Calculated properties

The reaction SiH2CH3* → SiH2* + CH3* (decomposition of an adsorbed fragment; the group's CH3 moves to a surface Si atom that is three or more bonds from its site, and its Si atom bonds to a surface Ge atom that is two bonds from its site) at the two atoms of one dimer (Si-SiH2CH3 and Si-H) on otherwise clean pseudomorphic Si0.5Ge0.5(001)-2×1 on Si (−2.0% in-plane strain) (2.36 nm² cell) was studied in HSE06-D3(BJ)//r²SCAN+rVV10 (remark: r2SCAN+rVV10 missed its lab check on barriers; a state with two lone dangling bonds may have a lower, spin-polarized form; one random arrangement of the alloy), where its activation energy relative to the initial point of the path equals 1.31 eV and its reverse barrier height E_b,rev equals 1.39 eV. Within rev-vdW-DF2//r²SCAN+rVV10, the reaction MoH(C5H5)2* + H2 → MoH2(C5H5)* + CpH on amorphous SiO2 with 4.1 OH per nm², carrying the product of O-H* + MoCp2H2 → O-MoH(C5H5)2* + H2 (1.45 nm² cell) (remark: not checked against measurements; from a constrained structure, not a true saddle; one patch of a glass that a learned potential made; the precursor's own reaction is doubtful; the slab has a lower form) is found to have an activation barrier from the adsorbed state of 1.86 eV and a transition-state level, with the zero of energy at the separated reactants of 1.72 eV. Within RPBE//r²SCAN+rVV10, the reaction Si3H8(g) → SiH(SiH3)2* + H* (dissociative adsorption) at the two atoms of one dimer (bare Si and bare Si) on silicon (001)-2x1 passivated with chlorine except at the sites involved (2.36 nm² cell) (remark: r2SCAN+rVV10 missed its lab check on barriers) is found to have an activation energy from the adsorbed state of 0.18 eV, an energy of the activated complex with the isolated reactants taken as zero of 0.44 eV, an energy barrier in the reverse direction of 1.69 eV and an effective activation barrier E_eff (maximum height of any state above any preceding state) of 0.44 eV. The reaction Ru(C6H6)(chd) → Ru(chd)* + C6H6* (Ru(C6H6)(chd) = (benzene)(1,3-cyclohexadiene)ruthenium) at a full inhibitor layer of butanethiol (bound by BuSH → C4H9S* + ½ H2; 5.6 per nm²) on bare TiN(100) surface (1.78 nm² cell) was studied in r²SCAN+rVV10 (remark: not checked against measurements; from a constrained structure, not a true saddle; its electronic state is in doubt; the inhibitors move aside, over an unknown barrier; the reference layer relaxed to a lower form), where its activation barrier from the adsorbed state equals 6.48 eV. Within optB88-vdW//r²SCAN+rVV10, the reaction PhCOOH → C7H5O2* + H* (by O-H scission, opening one of the surface's Si-N bonds; PhCOOH = benzoic acid) on amorphous Si3N4 with 4.3 NH2 and 4.3 NH per nm² (1.16 nm² cell) (remark: r2SCAN+rVV10 missed its lab check on barriers; its edge-sharing tetrahedra may be unusually reactive; one patch of a glass that a learned potential made; the saddle covers only part of the step; the slab has a lower form) is found to have an activation barrier from the adsorbed state of 0.51 eV and a transition-state level, with the zero of energy at the separated reactants of -0.76 eV. Within r²SCAN+rVV10, the etch step *MoO2 + *Cl → MoO2Cl(g) (the Mo is an adatom, and takes Cl from the terrace) on Mo(110) + 5.4 Cl nm⁻² (terrace) (1.12 nm² cell) (remark: not checked against measurements; a lower path may exist) is found to have a forward activation energy, relative to the initial state (IS) of 0.18 eV. Within r²SCAN+rVV10, the reaction GeH4 → GeH3* + H* on amorphous Al2O3 with 7.2 OH per 100 Å² of surface (1.11 nm² cell) (remark: this method missed its lab check on barriers; includes a surface proton's move; one patch of a glass that a learned potential made; the slab has a lower form) is found to have an activation barrier from the adsorbed state of 1.42 eV. Within r²SCAN+rVV10, the reaction Si-O + HCl → Si-Cl + H-O of one molecule with one Si-O bond in methyl-terminated OSG (SiCOH) with Me/Si ≈ 0.33 (Si30C10O55H30 cell) (at the bond with the lowest transition state found) (remark: barely checked against measurements; the glass is a bond-switching model; probably about 0.2 eV too low, to judge by coupled cluster on molecules) is found to have an E_a (from the molecule's lowest state next to the bond) of 1.16 eV.